Simulation summary

Crystal  Space group  Method  G [GPa]  Modulus of elasticity [GPa]  Poisson's ratio  ρ$_{calc}$ [g/cm3]  Incompressibility K [GPa]  Universal anisotropy
AgIn  Pmmn  r²SCAN  10.1  28.8  0.43  8.99  66.2  7.3